Simulation summary

Crystal	Functional	Bulk over shear modulus	Longitudinal sound speed [km/s]	Transverse sound speed [km/s]	Mean sound speed [km/s]	Debye temperature [K]	Minimum lattice thermal conductivity [W/(m K)]
half-Heusler LiMgBi	r2SCAN+rVV10	1.40	3.67	2.22	2.46	248	0.52